Simulation summary

* m-HfO2 (space group P21/c) with substitutional La at 12.5% and Ce at 6.25% of cation sites plus charge-compensating vacancies at 3.12% of O sites, σ = 0, single SQS configuration, Hf26La4Ce2O62: r2SCAN meta-GGA (remark: not checked against measurements) mean optical permittivity 4.65
* SiO2/Si(110), Si atom (bonded to 1 O at 1.68 Å and 3 Si at 2.30 to 2.33 Å; 3.9 Å from the defect's centre; 1.1 Å into the Si from the interface) at a Si vacancy (charge -1; spin moment 1 μB; 1.0 Å into the Si from the interface) in a stack: HSE06 ΔSCF (remark: atoms' shifts narrowly missed their lab check; one small model of the interface; the mean of any spin-split line; the frozen core made Si's shifts 12% too large in test molecules) core-level Si 2p binding-energy shift (relative to the same atom without the defect) -0.53 eV
* reaction TiCpCl3* + Al* → TiCpCl2* + AlCl* on Al-terminated γ-TiAl(110): harmonic transition-state theory on r2SCAN+rVV10//rev-vdW-DF2 (remark: the same calculation in rev-vdW-DF2 missed its lab check on barriers; the energy of spin polarization is rev-vdW-DF2's; the slab's lower magnetic state isn't used) log10 of the forward rate constant in s⁻¹ (200 °C, per site at unit coverages) 10.1, log10 of the forward rate constant in s⁻¹ (300 °C, per site at unit coverages) 10.5, log10 of the forward rate constant in s⁻¹ (400 °C, per site at unit coverages) 10.8, log10 of the backward rate constant in s⁻¹ (300 °C, per site at unit coverages) -5.3
* amorphous HfO2 with 6.7 OH/nm², reaction O-H* + HfCp(OMe)3 → O-Hf(OMe)3* + CpH (HfCp(OMe)3 = (cyclopentadienyl)trimethoxohafnium) at a full inhibitor layer of bis(dimethylamino)dimethylsilane (bound by SiMe2(NMe2)2 + H* → SiC4H12N* + C2H7N; 1.7 per nm²), less one molecule per cell,, slab cell with a surface area of 1.19 nm²: r2SCAN+rVV10 (remark: one patch of a glass that a learned potential made) Bader charge of the reacting O atom at the transition state -1.30 e, Bader charge of the reacting H atom at the transition state 0.40 e, Bader charge of the reacting Hf atom at the transition state 2.66 e, Bader charge of the reacting C atom at the transition state -0.18 e
* densified amorphous SiO2 network, one N2 molecule, at rest in the deepest energy well of a single cell, centered 2.97 Å from the closest atom of the undisturbed matrix, with a closest contact of 2.97 Å between N and O: r2SCAN+rVV10 (remark: the glass is a bond-switching model) harmonic wavenumber of the guest with the glass held still (highest mode) 2500 cm-1, harmonic wavenumber of the guest with the glass held still (2nd highest mode) 160 cm-1, harmonic wavenumber of the guest with the glass held still (3rd highest mode) 140 cm-1, harmonic wavenumber of the guest with the glass held still (4th highest mode) 130 cm-1, harmonic wavenumber of the guest with the glass held still (5th highest mode) 100 cm-1, harmonic wavenumber of the guest with the glass held still (6th highest mode) 90 cm-1
* the aqueous conversion of [MoOF(OH)3]⁻ (distorted square pyramidal, doublet) to [MoOF(OH)3(H2O)]⁻ (octahedral, doublet), balanced by liquid water: LC-ωPBE-D3(BJ)/SMD//B3LYP-D4 with no outer waters (remark: not checked against measurements) standard Gibbs energy change at 25 °C 18.9 kJ/mol
* Si2H6(ads) → 2 SiH3(ads) on Ru(0001) with 11.8 preadsorbed Si atoms per nm², lateral cell area: 1.02 nm²: r2SCAN+rVV10//rev-vdW-DF2 (remark: not checked against measurements; the surface itself rearranges; the layer rearranges into a lower form than its reference; the layer has a lower arrangement that the search missed) reaction energy (each species adsorbed separately) -2.00 eV
* gaseous HfMe(NMe2), name: (dimethylamido)(methyl)hafnium: ωB97M-V//ωB97X-D3(BJ) (remark: the spin-orbit correction may lower a closed shell slightly too much) ground-state spin multiplicity 1
* magnesium monoxide, Na–vacancy defect pair (NaMg–VMg), lowest-energy structure taken separately for each charge: DD-r2SCAN (remark: not checked against measurements) transition level above valence band (+1/0) 1.39 eV, pressure coefficient of the transition level's height above the valence band (+1/0) -6 meV/GPa, pressure coefficient of the transition level's depth below the conduction band (+1/0) 71 meV/GPa
* 4H-carborundum, substitutional Au on the Si site (AuSi), 4H crystal, h site of the Si sublattice, uncharged defect, spin 2S = 3: r2SCAN meta-GGA on-site force constant of Au (softest direction) 12.4 eV/Å², on-site force constant of Au (intermediate direction) 12.6 eV/Å², on-site force constant of Au (stiffest direction) 12.6 eV/Å²
* cubic boron monoarsenide in No. 216, shear plane (111), shear direction [-1-12], remaining stresses zero: RPBE (remark: not checked against measurements) engineering shear strain at the peak stress 24.5 %
* oxygen vacancy (V_O) close to the interface between amorphous SiO2 and amorphous InGaZnO4, depth in a-InGaZnO4 = 1.3 Å, relative to interface 1: HISS (remark: one site in one model; the glass itself may hold the carrier; a lower structure may be missing; the same calculation in HSE06 missed its lab check) transition level above valence band of amorphous InGaZnO4 (+2/0) 3.35 eV
* elementary step CH3C* + O* → CH2C* + OH* on Pt(111): optB88-vdW//rev-vdW-DF2 (remark: the same calculation in rev-vdW-DF2 missed its lab check) activation barrier from the separately adsorbed reactants 1.56 eV
* reaction AlH(iPr-amd)* → AlH* + iPr-amd* on Al/Ni-terminated NiAl(110), iPr-amd: N,N'-diisopropylacetamidinate: rev-vdW-DF2 (remark: this method missed its lab check; the saddle has no imaginary mode on a rigid slab) activation barrier from the adsorbed reactant 1.86 eV
* the gas-phase dissociative electron attachment e⁻ + MoF5Cl → MoF4Cl⁻ + F: r2SCAN-D4//ωB97X-D3(BJ) (remark: not checked against measurements) thermochemical threshold energy at 0 K 0.65 eV
* Si_Al substitutional defect at the Σ7 (321)[-111] symmetric tilt GB in RuAl (CsCl type), X_Al substitutional at the GB, distance to GB plane 2.9 Å, one X atom per 1.00 nm²: r2SCAN meta-GGA (remark: not checked against measurements) segregation energy from a substitutional site in bulk RuAl (negative if bound) 0.12 eV